Crystal	Symmetry	System	Method	Remark	Result
NaRuPb2O6	P21/c	(001) surface, 4.0 Å film	r2SCAN	-	γ_surf 0.7 J m⁻²
BaBS3	P1	Y substituting for Ba (10-fold site), 1 in 6	HSE06	-	calculated maximum gap around the Fermi energy 1.903 eV; calculated HOMO-LUMO gap 0.530 eV; net spin magnetic moment per cell 1 μ_B; largest atomic spin magnetic moment 0.117 μ_B
TaHf3S4Se4	Cm	neutral Se-site vacancy (VSe) (site 4 of 4), supercell of 24 atoms	SCAN+rVV10	-	density of states within about 0.4 eV of the Fermi energy 0.421 states/eV per atom
MnAsSe	-	thin (001)-oriented layer, roughly 8 angstroms thick, using the ordered phase's crystallographic axes, outermost arsenic atoms replaced by phosphorus	PBEsol	-	net magnetic moment μ 0.3 μB/atom
Ag11CuSn3Sb	Pmm2	neutral Ag vacancy (site 2 of 6), 32-atom cell, from the pure elements	SevenNet-l3i5 (machine-learned potential)	-	energy of formation 0.2 eV
1T-silicon ditelluride	-	Cl substituting for Te (ClTe), 1/18 substitution	PET-OMat-S (machine-learned potential)	doubtful: it includes the strain energy of another functional's geometry	substitution energy E_sub -1.4 eV
AuFrSe(100)	Cmcm	3.6 Å slab	PET-MAD-S 1.6 (machine-learned potential)	-	γ_surf 0.2 J m⁻²
SbS2	-	sheet	HSE06	-	out-of-plane distance between the outermost atoms 2.421 angstrom
TiSi2	C2/c	Nb substituting for Ti, 1 in 10	r2SCAN	-	lattice parameter a 3.527 angstrom; unit cell dimension b 13.54 angstrom; c-axis lattice parameter 3.574 angstrom; mean dopant–neighbour distance over the 10 closest atoms 2.690 angstrom; ΔV/V (per-atom volumes) 0.433 %
SrMgHfZrSb4	P-1	-	HSE06	doubtful	density of states within about 0.4 eV of the Fermi energy 0.174 states/eV per atom
SnAg2BaS2Se2(100)	C2	4.1 Å slab	r2SCAN	-	CBM depth below vacuum 3.6 eV
AuInBaGe2	I4mm	neutral Ge-site vacancy (VGe), 25-atom cell, μ_i = μ_i(pure element)	PBEsol	-	energy of formation 0.9 eV